DFT results

- orthorhombic (Pca2_1) Hf₀.₅Zr₀.₅O₂(001) ferroelectric capacitor with W(110) electrodes at zero bias, 8 cation planes thick, ordered alloy, bcc W strained to fit the film, abrupt single-domain model, polarization counted from cubic fluorite, polarized from bottom to top, with one O moved from the film's outermost layer into the electrode at the bottom interface, one per 79 Å², neutral cell, planes counted from the interface that the polarization points away from: r2SCAN+rVV10 (remark: not checked against measurements; the moved atom left the layer that it was put in) LDOS at EF (cation plane 7) 0.0080 per eV per cation, LDOS at EF (cation plane 8) 0.21 per eV per cation